First-principles data

Task: estimate the ωB97M-V/SMD//B3LYP-D4 result for the aqueous species Ti(OH)3–NHTi(OH)3 (before any attack on the bond shown by the dash).
Answer: Wiberg bond index of the Ti–N bond to the leaving group 0.47, IAO charge on the central Ti atom 1.41 e, IAO partial charge of the leaving nitrogen atom -0.95 e, E_HOMO -11.114 eV and E_LUMO (possibly a diffuse state) 0.473 eV

Q: What does optB86b-vdW on r2SCAN geometries give for dissolved Y in TiB2 (space group P6/mmm) (rich limits set by the pure elements or spontaneous vacancies, ignoring other compounds) (remark: the same calculation in r2SCAN missed its lab check; may not be converged with the cell's size; this route is in doubt)?
A: The Ti-rich equilibrium activation enthalpy of diffusion via V_Ti, with its most stable site as the zero of energy is 11.13 eV and the equilibrium activation energy Q for diffusion via Ti vacancies in the B-rich limit, measured from its lowest-energy site is 7.84 eV.